* anatase polymorph of TiO2 with 1 Ba and 2 Ta incorporated substitutionally at Ti sites for every 16 formula units, most favorable arrangement found, no external stress: GGA-PBEsol (remark: the same calculation in r2SCAN+rVV10 missed its lab check; the rutile cell is partly reconstructed; the rutile cell can't hold a distortion that may lower it; these methods wrongly put other TiO2 phases below rutile) energy relative to rutile -103.3 meV per formula unit
* baddeleyite-type TiO2 with 5 Hf for Ti in 8 formula units, one special quasirandom structure, stress-free: GGA-PBEsol (remark: not checked against measurements; these methods wrongly put other TiO2 phases below rutile; the baddeleyite-type cell's phonons weren't tested) energy relative to rutile -83.8 meV per formula unit
* α-PbO2-type TiO2 with 1 Nd and 1 Ta both substituting for Ti per 8 formula units, most favorable arrangement found, no external stress: HSE06 on r2SCAN+rVV10 geometries (remark: the same calculation in r2SCAN+rVV10 missed its lab check; functionals give different forms of the rutile cell; the α-PbO2-type cell is partly reconstructed; these methods wrongly put other TiO2 phases below rutile; the α-PbO2-type cell's phonons weren't tested) energy relative to rutile -91.2 meV per formula unit
* anatase TiO2 with 1 Mg for Ti and 1 interstitial Mg in 16 formula units, lowest arrangement found, stress-free: r2SCAN+rVV10 (remark: this method missed its lab check; the rutile cell can't hold a distortion that may lower it; these methods wrongly put other TiO2 phases below rutile) energy relative to rutile 6.9 meV per formula unit
* anatase polymorph of TiO2 with 1 In and 1 Sb incorporated substitutionally at Ti sites for every 8 formula units, most favorable arrangement found, no external stress: r2SCAN+rVV10 (remark: this method missed its lab check; these methods wrongly put other TiO2 phases below rutile) energy relative to rutile 74.3 meV per formula unit
* α-PbO2-type TiO2 with 4 Sc for Ti and 4 Ta for Ti in 8 formula units, lowest arrangement found, stress-free: GGA-PBEsol (remark: the same calculation in r2SCAN+rVV10 missed its lab check; these methods wrongly put other TiO2 phases below rutile; the α-PbO2-type cell's phonons weren't tested) energy relative to rutile -49.2 meV per formula unit
* α-PbO2-like TiO2 with 2 Ti → Y and 1 O vacancy per 16-formula-unit cell, most favorable arrangement found, no external stress: LDA (remark: the same calculation in r2SCAN+rVV10 missed its lab check; the rutile cell is partly reconstructed; the rutile cell can't hold a distortion that may lower it; the α-PbO2-type cell is partly reconstructed; these methods wrongly put other TiO2 phases below rutile; the α-PbO2-type cell's phonons weren't tested) energy relative to rutile -56.5 meV per formula unit
* anatase polymorph of TiO2 with 1 Zn and 2 Sb incorporated substitutionally at Ti sites for every 8 formula units, most favorable arrangement found, no external stress: HSE06 on r2SCAN+rVV10 geometries (remark: the same calculation in r2SCAN+rVV10 missed its lab check; these methods wrongly put other TiO2 phases below rutile) energy relative to rutile 20.2 meV per formula unit
* α-PbO2-type TiO2 with 1 Zn for Ti and 1 W for Ti in 8 formula units, lowest arrangement found, stress-free: HSE06 on r2SCAN+rVV10 geometries (remark: the same calculation in r2SCAN+rVV10 missed its lab check; these methods wrongly put other TiO2 phases below rutile; the α-PbO2-type cell's phonons weren't tested) energy relative to rutile -13.5 meV per formula unit
* anatase polymorph of TiO2 with 1 La and 1 P incorporated substitutionally at Ti sites for every 8 formula units, most favorable arrangement found, no external stress: HSE06 on r2SCAN+rVV10 geometries (remark: the same calculation in r2SCAN+rVV10 missed its lab check; the rutile cell is partly reconstructed; the anatase cell is probably only metastable; the anatase cell is partly reconstructed; these methods wrongly put other TiO2 phases below rutile) energy relative to rutile -71.9 meV per formula unit
* α-PbO2-like TiO2 with 2 Ti → Gd and 1 O vacancy per 8-formula-unit cell, most favorable arrangement found, no external stress: GGA-PBEsol (remark: the same calculation in r2SCAN+rVV10 missed its lab check; the α-PbO2-type cell is probably only metastable; the α-PbO2-type cell is partly reconstructed; these methods wrongly put other TiO2 phases below rutile; the α-PbO2-type cell's phonons weren't tested) energy relative to rutile -117.7 meV per formula unit
* α-PbO2-like TiO2 with Te occupying 4 of the Ti sites in 8 formula units, one special quasirandom structure, stress-free: r2SCAN+rVV10 (remark: this method missed its lab check; functionals give different forms of the rutile cell; functionals give different forms of the α-PbO2-type cell; these methods wrongly put other TiO2 phases below rutile; the α-PbO2-type cell's phonons weren't tested) energy relative to rutile -113.7 meV per formula unit